First-principles data

gaseous NbF3Cl2 (name: dichlorotrifluoroniobium) was studied in ωB97X-D3(BJ), where its smallest F-Nb-F angle equals 87 degrees and its largest F-Nb-F angle equals 175 degrees.
gaseous NbF3Cl2⁻ (doublet, anion of: dichlorotrifluoroniobium) was studied in ωB97X-D3(BJ), where its smallest F-Nb-F angle equals 106 degrees and its largest F-Nb-F angle equals 127 degrees.